intermetallic Ti6CoNi (I4/mmm)
functional: r²SCAN
distance between the nearest titanium and cobalt atoms: 2.59 Å
distance between the nearest titanium and nickel atoms: 2.59 Å
minimum Ti–Ti interatomic distance: 2.84 Å

Zr4CuAl (I422)
functional: r²SCAN
occupation n_4d per Zr atom: 3.1
E_F-referenced center of mass of the occupied Zr 4d partial DOS: -1.28 eV
occupation n_3d per Cu atom: 9.6
E_F-referenced center of mass of the occupied Cu 3d partial DOS: -3.46 eV
occupation n_3p per Al atom: 2.6
E_F-referenced center of mass of the occupied Al 3p partial DOS: -2.26 eV

ordered YTe0.5Se0.5 (P63/mmc)
functional: r²SCAN+rVV10
optical absorption per unit volume of a small spherical particle in water between 400 and 700 nm: 34 μm²/μm³
optical absorption per unit volume of a small spherical particle in water between 700 and 1350 nm: 7.9 μm²/μm³

yttrium cobalt carbide Y2CoC (Immm)
functional: r²SCAN+rVV10
average QTAIM atomic volume of Y: 23.4 Å^3
average QTAIM atomic volume of Co: 20.6 Å^3
average QTAIM atomic volume of C: 13.6 Å^3

C6H12O4·H2O (C2)
functional: r²SCAN + spin-orbit coupling
spin-splitting energy ΔE (VB): 0.00 meV
conduction-band spin splitting: 0.00 meV

intermetallic MnFeCoGa (Pmmm)
functional: r²SCAN
plasma energy ħω_p: 4.12 eV
v_F,rms: 4.04 ×10⁵ m/s
ρ·λ: 13.1 ×10⁻¹⁶ Ω m²
smallest intraband plasma frequency: 3.56 eV
ħω_p (max): 4.64 eV
figure of merit ρλ along the optimal transport axis: 10.1 ×10⁻¹⁶ Ω m²

Mn3Fe2W(PO4)6 (P1)
functional: r²SCAN+U
C24: 23.0 GPa
C25: 5.2 GPa
C26: -21.1 GPa
C34: 7.4 GPa
C35: 14.3 GPa
C36: -9.3 GPa

C9H13FN6O3 (P-1)
functional: r²SCAN+rVV10
C44: 20.4 GPa
C55: 7.1 GPa
C66: 15.6 GPa
C14: -2.9 GPa
C15: -3.4 GPa
C16: 12.3 GPa